Calculated properties

At the PBEsol level, AlN (wurtzite), Sr content 25% and Hf content 25% of cation sites (zero stress, one Al24Sr12Hf12N48 special quasirandom structure (SQS), single-domain) (remark: the same calculation in r2SCAN+rVV10 missed its lab check) shows a d33 piezoelectric coefficient of 27.1 pm/V, a d31 piezoelectric coefficient of -10.4 pm/V, a d15 piezoelectric coefficient of -5.3 pm/V and a d33,f with in-plane substrate clamping, along c of 12.13 pm/V.

According to HSE06, wurtzite Al0.83Sc0.17N with La on 8.33% of the cation sites (stress-free, one quasi-random Al36Sc8La4N48 cell, single domain) (remark: the same calculation in r2SCAN+rVV10 missed its lab check) has a d33 piezoelectric coefficient of 12.7 pm/V, a d31 piezoelectric coefficient of -4.9 pm/V, a d15 piezoelectric coefficient of -4.7 pm/V and a d33,f with in-plane substrate clamping, along c of 8.17 pm/V.

According to LDA, wurtzite GaN with Er on 33.3% of the cation sites (stress-free, one quasi-random Ga32Er16N48 cell, single domain) (remark: the same calculation in r2SCAN+rVV10 missed its lab check) has a d33 piezoelectric coefficient of 16.5 pm/V, a d31 piezoelectric coefficient of -7.0 pm/V, a d15 piezoelectric coefficient of -5.2 pm/V and a d33,f with in-plane substrate clamping, along c of 8.53 pm/V.

At the r2SCAN+rVV10 level, GaN (wurtzite), Ca content 4.17% and Ti content 4.17% of cation sites (zero stress, one Ga44Ca2Ti2N48 special quasirandom structure (SQS), single-domain) (remark: this method missed its lab check) shows a d33 piezoelectric coefficient of 3.5 pm/V, a d31 piezoelectric coefficient of -1.7 pm/V, a d15 piezoelectric coefficient of -3.4 pm/V and a d33,f with in-plane substrate clamping, along c of 2.48 pm/V.

At the PBEsol level, the polar Pca2₁ phase of ZrO2 with 6.25 cat.% Sc and F on 3.12% of anion sites (zero stress, single Zr30Sc2O62F2 SQS, single domain, axis 1 ∥ long axis, axis 3 ∥ P (fluorite reference)) (remark: not checked against measurements) shows a d33 piezoelectric coefficient of -2.2 pm/V, a d31 piezoelectric coefficient of -2.5 pm/V, a d32 piezoelectric coefficient of -3.0 pm/V, a d15 piezoelectric coefficient of -3.4 pm/V, a d24 piezoelectric coefficient of 8.7 pm/V and a d33,f with in-plane substrate clamping, along c of -3.93 pm/V.

According to PBEsol, Ga-substituted wurtzite AlN (33.3% cation-site substitution) (zero stress, one Al32Ga16N48 special quasirandom structure (SQS), single-domain) (remark: the same calculation in r2SCAN+rVV10 missed its lab check) has a d33 piezoelectric coefficient of 4.4 pm/V, a d31 piezoelectric coefficient of -2.0 pm/V, a d15 piezoelectric coefficient of -3.4 pm/V and a d33,f with in-plane substrate clamping, along c of 3.30 pm/V.

According to PBEsol, wurtzite GaN with Si on 12.5% of the cation sites and compensating vacancies on 4.17% of the cation sites (stress-free, one quasi-random Ga40Si6N48 cell, single domain) (remark: the same calculation in r2SCAN+rVV10 missed its lab check) has a d33 piezoelectric coefficient of 2.9 pm/V, a d31 piezoelectric coefficient of -1.4 pm/V, a d15 piezoelectric coefficient of -3.3 pm/V and a d33,f with in-plane substrate clamping, along c of 2.22 pm/V.

At the HSE06 level, GaN (wurtzite), Mg content 12.5% and Ti content 12.5% of cation sites (zero stress, one Ga36Mg6Ti6N48 special quasirandom structure (SQS), single-domain) (remark: the same calculation in r2SCAN+rVV10 missed its lab check) shows a d33 piezoelectric coefficient of 4.7 pm/V, a d31 piezoelectric coefficient of -2.0 pm/V, a d15 piezoelectric coefficient of -2.5 pm/V and a d33,f with in-plane substrate clamping, along c of 3.35 pm/V.

According to r2SCAN+rVV10, polar orthorhombic (Pca21) Hf0.5Zr0.5O2 with Co on 9.38% of the cation sites and compensating vacancies on 4.69% of the O sites (zero stress, single Zr15Hf14Co3O61 SQS, single domain, axis 1 ∥ long axis, axis 3 ∥ P (fluorite reference)) (remark: not checked against measurements) has a d33 piezoelectric coefficient of -2.2 pm/V, a d31 piezoelectric coefficient of 4.3 pm/V, a d32 piezoelectric coefficient of -3.7 pm/V, a d15 piezoelectric coefficient of 5.8 pm/V, a d24 piezoelectric coefficient of 17.7 pm/V and a d33,f with in-plane substrate clamping, along c of -2.25 pm/V.

At the LDA level, polar o-Hf0.5Zr0.5O2 with 6.25% of the cations replaced by Te (zero stress, single Hf15Zr15Te2O64 SQS, single domain, axis 1 ∥ long axis, axis 3 ∥ P (fluorite reference)) (remark: not checked against measurements) shows a d33 piezoelectric coefficient of -2.1 pm/V, a d31 piezoelectric coefficient of -1.8 pm/V, a d32 piezoelectric coefficient of -1.9 pm/V, a d15 piezoelectric coefficient of -2.3 pm/V, a d24 piezoelectric coefficient of 7.5 pm/V and a d33,f with in-plane substrate clamping, along c of -3.43 pm/V.

At the HSE06 level, wurtzite GaN with La on 33.3% of the cation sites (stress-free, one quasi-random Ga32La16N48 cell, single domain) (remark: the same calculation in r2SCAN+rVV10 missed its lab check) shows a d33 piezoelectric coefficient of 11.2 pm/V, a d31 piezoelectric coefficient of -7.1 pm/V, a d15 piezoelectric coefficient of -14.9 pm/V and a d33,f with in-plane substrate clamping, along c of 4.56 pm/V.

At the HSE06 level, polar orthorhombic (space group No. 29) ZrO2 with Sc on 6.25% of cation sites, compensating V_O on 1.56% and uncompensated V_O on 1.56% of O sites (zero stress, single Zr30Sc2O62 SQS, single domain, axis 1 ∥ long axis, axis 3 ∥ P (fluorite reference)) (remark: not checked against measurements) shows a d33 piezoelectric coefficient of -1.8 pm/V, a d31 piezoelectric coefficient of -3.0 pm/V, a d32 piezoelectric coefficient of -2.1 pm/V, a d15 piezoelectric coefficient of -3.0 pm/V, a d24 piezoelectric coefficient of 8.3 pm/V and a d33,f with in-plane substrate clamping, along c of -3.31 pm/V.

According to r2SCAN+rVV10, Hf0.5Zr0.5O2 (polar orthorhombic, No. 29) doped with Lu and Ta on 12.5% and 12.5% of the cation sites respectively (zero stress, single Hf12Zr12Lu4Ta4O64 SQS, single domain, axis 1 ∥ long axis, axis 3 ∥ P (fluorite reference)) (remark: not checked against measurements) has a d33 piezoelectric coefficient of -2.4 pm/V, a d31 piezoelectric coefficient of -3.4 pm/V, a d32 piezoelectric coefficient of -2.1 pm/V, a d15 piezoelectric coefficient of -3.1 pm/V, a d24 piezoelectric coefficient of 7.7 pm/V and a d33,f with in-plane substrate clamping, along c of -4.11 pm/V.

At the HSE06 level, polar orthorhombic (space group No. 29) ZrO2 co-substituted with La (12.5% of cation sites) and Ce (6.25% of cation sites) plus compensating O-site vacancies (3.12% of O sites) (zero stress, single Zr26La4Ce2O62 SQS, single domain, axis 1 ∥ long axis, axis 3 ∥ P (fluorite reference)) (remark: not checked against measurements; the polar phase is strongly distorted) shows a d33 piezoelectric coefficient of -1.0 pm/V, a d31 piezoelectric coefficient of -2.0 pm/V, a d32 piezoelectric coefficient of -1.5 pm/V, a d15 piezoelectric coefficient of 2.1 pm/V, a d24 piezoelectric coefficient of 6.9 pm/V and a d33,f with in-plane substrate clamping, along c of -2.09 pm/V.

At the r²SCAN level, Gd-substituted wurtzite Al0.75Sc0.25N (16.7% cation-site substitution) (zero stress, one Al28Sc12Gd8N48 special quasirandom structure (SQS), single-domain) (remark: the same calculation in r2SCAN+rVV10 missed its lab check) shows a d33 piezoelectric coefficient of 21.2 pm/V, a d31 piezoelectric coefficient of -8.4 pm/V, a d15 piezoelectric coefficient of -3.7 pm/V and a d33,f with in-plane substrate clamping, along c of 11.07 pm/V.

According to HSE06, polar orthorhombic (space group No. 29) Hf0.5Zr0.5O2 co-substituted with La (3.12% of cation sites) and Ga (3.12% of cation sites) plus compensating O-site vacancies (1.56% of O sites) (zero stress, single Hf15Zr15LaGaO63 SQS, single domain, axis 1 ∥ long axis, axis 3 ∥ P (fluorite reference)) (remark: not checked against measurements) has a d33 piezoelectric coefficient of -2.0 pm/V, a d31 piezoelectric coefficient of -3.4 pm/V, a d32 piezoelectric coefficient of -2.6 pm/V, a d15 piezoelectric coefficient of -3.1 pm/V, a d24 piezoelectric coefficient of 5.3 pm/V and a d33,f with in-plane substrate clamping, along c of -3.73 pm/V.